First-principles data

| crystal | case | method | remark | ΔE$_{TS}$ (vs. separated reactants) [eV] | E$_a$ from the adsorbed state [eV] |
|---|---|---|---|---|---|
| methyl-functionalized amorphous SiO$_2$ (model of SiOCH) with 2.8 Si-CH$_3$/nm² and 1.4 OH/nm² | reaction [C7H5O2]* + Ru(tmm)(CO)3 → [C7H5O2]Ru(tmm)(CO)2* + CO (Ru(tmm)(CO)3 = tricarbonyl(trimethylenemethane)ruthenium) at a full inhibitor layer of benzoic acid (bound by PhCOOH + OH* → C7H5O2* + H2O; 0.7 per nm²), lateral cell area: 1.45 nm² | HSE06-D3(BJ)//r²SCAN+rVV10 | not checked against measurements; an unconfirmed saddle; one patch of a glass that a learned potential made; the slab may have a lower form | 1.27 | 1.95 |